Simulation summary

When the (10-10) surface plane of ScIrGa (space group #189) (6.1-Å-thick slab) is calculated with vdW-DF-C09 (remark: doubtful: it includes the strain energy of another functional's geometry), the specific surface energy is 2.0 J/m². We ran PBEsol+DMFT on PdCuP<sub>2</sub>O<sub>7</sub> (space group #5) (remark: not the ground state) and found that its maximum long-time d-shell magnetic moment in the paramagnetic phase is 1.711 μ_B and its maximum equal-time d-shell moment is 1.781 μ_B. We ran HSE on bismuth incorporated on the germanium sublattice in GeSi<sub>11</sub> (space group #21) (1-in-4 replacement) and found that its ΔE<sub>sub</sub> is 1.8 eV. When TaTiV<sub>3</sub>W (space group #160) is calculated with PET-OMAD-S (machine-learned potential), the V/N is 15 Å^3/atom. When the (010) surface plane of CaMg<sub>5</sub>Sn<sub>6</sub> (space group #12) (7.2-Å-thick slab) is calculated with HSE, the calculated band-gap energy is 0.0 eV. We ran PBEsol+DMFT on the (10-11) surface plane of MgFe<sub>6</sub>Ge<sub>4</sub> (space group #166) (4.2-Å-thick slab) and found that its calculated band-gap energy is 0.0 eV. We ran r²SCAN+SOC on Ba<sub>3</sub>SrBi<sub>2</sub>S (space group #71) and found that its hole eff. mass (directional harmonic avg.) is 0.208 m_e. We ran HISS+SOC on the (11-20) surface plane of SrSn<sub>2</sub>As<sub>2</sub> (space group #166) (6.3-Å-thick slab) and found that its ionization potential (IP) is 4.3 eV. When a neutral Y vacancy (4-fold site) in Y5Rh2Pt (space group Fmmm) (32-atom cell) is calculated with HSE, the density of electronic states g(E) within roughly 0.4 eV on either side of the Fermi level is 0.647 states/eV per atom. When Ta<sub>16</sub>AgAu (space group #12) is calculated with PET-OMat-S (machine-learned potential), the enthalpy of formation is 0.0 eV atom⁻¹. When SnSeTe (space group #62) is calculated with HSE, the density of electronic states g(E) within roughly 0.4 eV on either side of the Fermi level is 0.089 states/eV per atom. We ran r²SCAN on TbB<sub>12</sub> (space group #225) (remark: doubtful: differences from other cells or methods may come from unequal k-meshes, smearings or other settings) and found that its degree of spin polarisation around E<sub>F</sub> is -74.64 %.